Calculated properties

- BaAu2Ga2 (space group P4/nmm), In atom occupying a Ga lattice site (4-fold site), 1 in 16: r2SCAN+SOC (remark: doubtful: it includes the strain energy of another functional's geometry) substitutional energy 0.00 eV
- SnSi11 (space group C222), neutral Sn on the Si site (site 2 of 5), 48-atom cell: DFT-LDA computed maximum gap around the Fermi energy 0.325 eV, computed electronic gap between occupied and empty levels 0.325 eV
- AgIBr2 (space group C2/m): DFT (PBEsol) computed maximum gap around the Fermi energy 0.292 eV, computed electronic gap between occupied and empty levels 0.292 eV
- Sr5Ga2Bi (space group I4/mcm): r2SCAN meta-GGA near-Fermi-level density of states (DOS, window half-width ≈ 0.4 eV) 0.794 states/eV per atom
- SbTeCl (space group P3m1), freestanding sheet, 1 layer: HSE06+D3(BJ) computed minimum vertical band gap 2.564 eV, harmonic mean of the directional hole effective masses 0.935 m_0
- Pt3Sn4 (space group R-3m), neutral vacant Sn site (6-fold site), 28-atom cell, Sn-rich: r2SCAN meta-GGA formation energy 2.22 eV
- Ag6ZnGa (space group P4/mmm), Cd substituting for Ga, 1 in 4: PBEsol+D3(BJ) (remark: doubtful: it includes the strain energy of another functional's geometry) substitutional energy -0.03 eV
- La2Zr2GeO9 (space group C2/m), F substituting for O (site 7 of 7), 1 in 18: r2SCAN meta-GGA unit-cell parameter a 17.73 Å, b-axis lattice constant 6.117 Å, length of lattice vector c 7.786 Å, avg. dopant–NN distance (2 neighbors) 2.290 Å, change in average atomic volume -0.130 %
- PdF4 (space group Cmce), freestanding sheet, 3 layers: HSE06+D3(BJ) ionization energy 10.73 eV
- bcc Fe: DFT-LDA orbital magnetic moment μ_L of the most magnetic species 0.044 μB
- Mg2La3Ag (space group C2/m), Zr atom occupying a La lattice site (next to 4 Ag, 6 La and 4 Mg), 1 in 12: rev-vdW-DF2 near-Fermi-level density of states (DOS, window half-width ≈ 0.4 eV) 1.053 states/eV per atom
- MgCd2S3(010) slab (space group Cmc21), 7.1 Å film: r2SCAN meta-GGA ionization energy 6.41 eV